First-principles data

Within RPBE, an interstitial O atom (O_i) in cubic Ni (Fm-3m) (FM, p_H2O = p_H2 = 1 bar, compound phases excluded) (remark: this method missed its lab check on heats of solution) is found to have a log10 of the equilibrium concentration of dissolved O in atoms per host atom at 100 °C of -43.3, a log10 of the equilibrium concentration of dissolved O in atoms per host atom at 400 °C of -24.9 and a log10 of the equilibrium concentration of dissolved O in atoms per host atom at 800 °C of -16.2.
An O atom (bonded to 3 In; 3.71 Å from the defect) at an O vacancy (charge 0; the missing O was bonded to 1 In, 1 Ga and 1 Zn; nearest metals Zn at 1.6 Å, Ga at 1.8 Å, In at 2.5 Å, Zn at 2.6 Å and In at 3.1 Å) in amorphous InGaZnO4 of low density (5.24 g/cm³) was studied in r2SCAN (remark: not checked against measurements; a learned potential made the glass; with the core hole its sign may differ), where its initial-state ΔBE(O 1s) vs. the O mean in the defect-free film equals -0.71 eV and its O 1s binding energy shift without final-state effects, relative to the same atom in the absence of the defect equals 0.03 eV.